- epsilon-Ti2N (P42/mnm), W substituting for Ti, 1 in 16: DFT (PBEsol) electronic density of states near the Fermi level (within about 0.4 eV) 0.494 states/eV per atom
- AlB2-type CrB₂, rhodium incorporated on the chromium sublattice (Rh(Cr)), 1 in every 8 substituted: MGGAC electronic density of states near the Fermi level (within about 0.4 eV) 0.312 states/eV per atom, spin polarisation of the electronic states near the Fermi level 24.48 %, net spin magnetization integrated over the cell 15.71 μB, maximum site-projected spin moment 2.402 μB
- YAlGe (I4/mmm), cadmium incorporated on the aluminum sublattice (Cd(Al)), 1 in every 10 substituted: r2SCAN+rVV10 electronic density of states near the Fermi level (within about 0.4 eV) 0.370 states/eV per atom
- Si₈C₇Ge (Pmm2), neutral carbon vacancy (V(C)) (site 3 of 5), cell size N_atoms = 32: r2SCAN+D3(BJ) electronic density of states near the Fermi level (within about 0.4 eV) 0.089 states/eV per atom